Simulation summary

crystal & space group & case & functional & remark & result & observed \\
\hline
CaO & P63/mmc & - & DFT (PBEsol) & - & bulk modulus 111 GPa & CaO (Fm-3m): bulk modulus = 114 GPa (298 K, crystalline) \\
RbLaIn₂Cl₆ & R3, #146 & (101̄0)-plane biaxial strain: +1.6% & DFT (PBEsol) & - & strain energy per atom 0.453 meV/atom; average of the two in-plane principal stresses (tension taken as positive) 0.132 GPa & - \\
Cs₃RbSe₂ & P4̄m2, #115 & - & PET-OMAD-S (machine-learned potential) & without LO-TO splitting & highest Γ-point phonon frequency 104 cm⁻¹ & - \\
CsNaLiTaS₄ & I4̄, #82 & under 2 GPa & SCAN0 & - & calculated minimum direct energy gap 4.595 eV & - \\
Pd3Cu5 & Cmmm & - & HSEsol & - & calculated band gap 0.00 eV & - \\
Sr₂SnBi₂ & Cmc2₁, #36 & - & TASK & - & harmonic mean of the directional hole effective masses 0.263 m_e & - \\
GaSb₃STe₅ & R3m, #160 & under 1 GPa & TASK & - & DOS near EF (about ±0.2 eV) 0.065 states/eV per atom & - \\
Y₂ZnIn₃ & Cm, #8 & constrained to the Ca₂ZnIn₃ lattice & DFT (PBEsol) & - & DOS near EF (about ±0.2 eV) 0.578 states/eV per atom; isotropically averaged Drude plasma energy 3.513 eV; mean ρ0 × λ over crystal directions 20.59 10⁻¹⁶ Ω m² & - \\
Cu₂IrAg & P4/mmm, #123 & - & DFT (PBEsol) & - & DOS near EF (about ±0.2 eV) 0.581 states/eV per atom; elastic stiffness constant C11 347.6 GPa; elastic stiffness constant C12 56.58 GPa; elastic stiffness constant C13 182.8 GPa; elastic stiffness constant C33 284.8 GPa; elastic stiffness constant C44 110.7 GPa & - \\
SrPtSi3 & I4mm & at 5 GPa & DFT (PBEsol) & - & DOS near EF (about ±0.2 eV) 0.278 states/eV per atom & - \\
ZrTaFe₂ & P4/mmm, #123 & constrained to the ZrTaRu₂ lattice & DFT (r2SCAN) & without LO-TO splitting & highest Γ-point phonon frequency 187 cm⁻¹ & - \\
MgCuPdAu & Pmmm, #47 & - & DFT (PBEsol) & - & room-temperature resistivity 4.2 uOhm cm & - \\
Nb₂Ni₃Pt & C2, #5 & - & PET-OMat-S (machine-learned potential) & - & bulk modulus 203 GPa & - \\
LaPtSi₃ & I4mm, #107 & constrained to the LaPtGe₃ lattice & DFT (PBEsol) & - & calculated band gap 0.00 eV & - \\
VRuPdAu & Pmmm, #47 & - & PET-OMat-S (machine-learned potential) & - & Hill-averaged shear modulus GH 98.48 GPa; E_Hill 253.2 GPa; ν_VRH 0.285; longitudinal acoustic velocity (polycrystalline average) 5.082 km/s; polycrystalline transverse sound velocity 2.785 km/s; Debye temperature derived from elastic moduli 375.8 K & - \\
NbNi3 & Pm-3n & - & MS1 & - & DOS near EF (about ±0.2 eV) 0.908 states/eV per atom & - \\